First-principles data

With DFT-r2SCAN, we obtain for Cu_{Al} in Al3Nb (space group I4/mmm, No. 139) (Al 2b site, D0_22 structure) a point-defect relaxation volume from a 256-site supercell calculation of -1.4 Å³, a shortest defect–Nb distance of 2.74 angstrom and a Q_Bader(Cu), defect atom of -0.67 e.